am-InGaZnO4, Ga atom (bonded to 4 O; 2.55 Å from the defect) at an O vacancy holding two H (charge 0; as one H on metal and a hydroxyl; the missing O was bonded to 3 In; nearest metals In at 2.0 Å, In at 2.1 Å, In at 2.3 Å, Zn at 3.0 Å and Zn at 3.2 Å) by LAK on r²SCAN geometries (remark: such values missed their lab check; a learned potential made the glass; it may ionize in a larger cell; includes a lasting rearrangement of the glass) → ⁷¹Ga QCC (C_Q) 21.4 MHz